[r2SCAN meta-GGA] V2B3 (Cmcm): reflectivity for light of wavelength 450 nm = 50 %, reflectivity for light of wavelength 550 nm = 51 %, reflectivity for light of wavelength 633 nm = 54 %, reflectivity for light of wavelength 650 nm = 54 %
[r2SCAN meta-GGA] LaRhIrGe2 (I-4m2): reflectivity for light of wavelength 450 nm = 46 %, reflectivity for light of wavelength 550 nm = 44 %, reflectivity for light of wavelength 633 nm = 47 %, reflectivity for light of wavelength 650 nm = 47 %
[r2SCAN meta-GGA] Ca3In12Ga (P4/mmm): reflectivity for light of wavelength 450 nm = 82 %, reflectivity for light of wavelength 550 nm = 85 %, reflectivity for light of wavelength 633 nm = 87 %, reflectivity for light of wavelength 650 nm = 87 %
[r2SCAN meta-GGA] Mg8RuIn2 (Immm): reflectivity for light of wavelength 450 nm = 67 %, reflectivity for light of wavelength 550 nm = 64 %, reflectivity for light of wavelength 633 nm = 62 %, reflectivity for light of wavelength 650 nm = 61 %
[r2SCAN meta-GGA] PuRh2Au (P4/mmm): reflectivity for light of wavelength 450 nm = 56 %, reflectivity for light of wavelength 550 nm = 50 %, reflectivity for light of wavelength 633 nm = 47 %, reflectivity for light of wavelength 650 nm = 47 %
[r2SCAN meta-GGA] BaPtAuZn2 (I4mm): reflectivity for light of wavelength 450 nm = 50 %, reflectivity for light of wavelength 550 nm = 55 %, reflectivity for light of wavelength 633 nm = 66 %, reflectivity for light of wavelength 650 nm = 66 %
[r2SCAN meta-GGA] Mg4NiBi2 (I4/mcm): reflectivity for light of wavelength 450 nm = 58 %, reflectivity for light of wavelength 550 nm = 62 %, reflectivity for light of wavelength 633 nm = 67 %, reflectivity for light of wavelength 650 nm = 67 %
[r2SCAN meta-GGA] Ti5NbIr6 (Immm): reflectivity for light of wavelength 450 nm = 57 %, reflectivity for light of wavelength 550 nm = 59 %, reflectivity for light of wavelength 633 nm = 58 %, reflectivity for light of wavelength 650 nm = 58 %
[r2SCAN meta-GGA] Mg4Pd2In3 (C2/m): reflectivity for light of wavelength 450 nm = 65 %, reflectivity for light of wavelength 550 nm = 65 %, reflectivity for light of wavelength 633 nm = 68 %, reflectivity for light of wavelength 650 nm = 68 %
[r2SCAN meta-GGA] DyZn12 (I4/mmm): reflectivity for light of wavelength 450 nm = 71 %, reflectivity for light of wavelength 550 nm = 66 %, reflectivity for light of wavelength 633 nm = 60 %, reflectivity for light of wavelength 650 nm = 60 %
[r2SCAN meta-GGA] Mg4IrAu2 (R-3m): reflectivity for light of wavelength 450 nm = 66 %, reflectivity for light of wavelength 550 nm = 61 %, reflectivity for light of wavelength 633 nm = 56 %, reflectivity for light of wavelength 650 nm = 56 %
[r2SCAN meta-GGA] BaCaAuZn (Amm2): reflectivity for light of wavelength 450 nm = 46 %, reflectivity for light of wavelength 550 nm = 59 %, reflectivity for light of wavelength 633 nm = 59 %, reflectivity for light of wavelength 650 nm = 60 %